Q: What does LDA give for (Ga, Ta) co-doped anatase TiO2 (1 Ga_Ti + 1 Ta_Ti in 16 f.u.) (lowest arrangement found, stress-free, space group Pmm2, the ideal anatase cell's axes a ≤ b, single domain at 0 K and fixed strain) (remark: the same calculation in r2SCAN+rVV10 missed its lab check)?
A: The average static permittivity ⟨ε_s⟩ is 40.0, the static relative permittivity along the a axis is 48.5, the static dielectric tensor component ε_bb is 46.5 and the ε_c(0) is 24.9.

Task: estimate the r2SCAN+rVV10 result for polar orthorhombic (Pca21) Hf0.5Zr0.5O2 with Ga on 6.25% of the cation sites and compensating vacancies on 1.56% of the O sites ((001) film at 0% biaxial strain, one quasi-random Hf15Zr15Ga2O63 cell) (remark: not checked against measurements).
Answer: ε_r^S (static, mean) 24.5, out-of-plane static dielectric constant at fixed strain 28.0, ε_∞ (mean) 4.83, ε_aa(0) at fixed strain, a being the long axis 20.2, κ along b (static, fixed strain) 25.2 and static dielectric tensor component ε_33 at fixed strain, with 3 along the polar axis c 28.0